First-principles data

Within LDA + Kubo-Greenwood on PBEsol geometries, W5Si3 as a non-crystalline solid (melt-quenched, atoms at rest) (remark: the same calculation in r2SCAN missed its lab check on glasses; a learned potential made the glass) is found to have a residual resistivity of 164 μΩ-cm.

Within r²SCAN, an O atom (bonded to 1 In and 2 Ga; to 2 In and 1 Ga without the defect; 3.79 Å from the defect) at an O vacancy holding one H (charge +1; as H on metal; the missing O was bonded to 1 In, 1 Ga and 2 Zn; nearest metals Zn at 1.9 Å, Zn at 2.0 Å, Ga at 2.9 Å, Ga at 3.0 Å and In at 3.7 Å) in amorphous 4:2:3 indium-gallium-zinc oxide (remark: such values missed their lab check; a learned potential made the glass; includes a lasting rearrangement of the glass) is found to have an oxygen-17 quadrupolar coupling C_Q of 4.19 MHz and an EFG asymmetry parameter η of 0.28.

Within PBEsol + Boltzmann transport, CsCl-type RuSi(110) with one adsorbed Cl atom per cell (96 Å² surface cell) (remark: the same calculation in r2SCAN missed its lab check on pure metals; a wider cell would probably scatter more) is found to have a degree of diffuse electron scattering, 1 - p (0 when purely specular) of 0.304, a direction-averaged (ρ − ρ_bulk)·d per surface of a thick film of 9.43 μΩ cm nm, a Δρ·d per surface, thick-film limit, I ∥ [001] of 5.03 μΩ cm nm, a Δρ·d per surface, thick-film limit, I ∥ [1-10] of 13.83 μΩ cm nm, a non-specular (diffuse) scattering cross section per defect of 4.5 Å² and a ρt (defective) − ρt (clean), scaled to an areal defect density of 1 nm⁻² of 1.41 μΩ cm nm.

Within GGA-PBEsol, migration of the C interstitial in cubic Ta (space group Im-3m) (path: the lowest for long-range travel) (remark: this method missed its lab check) is found to have a lowest principal value of the elastic dipole difference, saddle point minus orientation-averaged ground state (positive = expansive) of -4.3 eV, an intermediate principal component of the activation elastic dipole, saddle point minus orientation-averaged ground state (positive if it expands the crystal) of 4.0 eV and a largest eigenvalue of ΔP_ij = P_ij(saddle) − ⟨P_ij(ground state)⟩ averaged over orientations (positive for lattice expansion) of 4.0 eV.

hexagonal CuI (space group P63mc) was studied in r²SCAN+rVV10//rev-vdW-DF2 (remark: not checked against measurements), where its formation energy per atom (from solid Cu and I₂ gas) equals -0.38 eV atom⁻¹.

Within harmonic transition-state theory on rev-vdW-DF2, the reaction AlH2(Cp)* → AlH(Cp)* + H* on Al-terminated γ-TiAl(110) (remark: this method missed its lab check on barriers; a bond is so stretched that an adsorbate may be little more than its pieces; the saddle has no imaginary mode on a rigid slab; the path may not begin at the reactant's pose) is found to have a log10 of the forward rate constant in s⁻¹ at 200 °C of 10.7, a log10 of the forward rate constant in s⁻¹ at 300 °C of 11.0 and a log10 of the forward rate constant in s⁻¹ at 400 °C of 11.3.

rock-salt LuS (space group Fm-3m) was studied in TASK (remark: not checked against measurements), where its spin-summed Fermi surface area equals 32.5 Å⁻², its average carrier speed at the Fermi level equals 11.2 ×10⁵ m/s and its density of states at the Fermi level equals 0.381 states/(eV atom).

Within r²SCAN, the Mo recoil in MoS2 (2H polytype, bonded to 6 S, 150-atom cell at 0 K, at r2SCAN+rVV10's lattice, kicked about 3° off the line of one of its bonds, towards that neighbour, 3° from pointing at a bonded neighbour, 130° from the c axis, on a line that passes 0.1 Å from the S atom 2.4 Å ahead, one trajectory after a recoil of 17.2 eV) (remark: not checked against measurements) is found to have a total formation energy of the relaxed residual defects of 11.01 eV.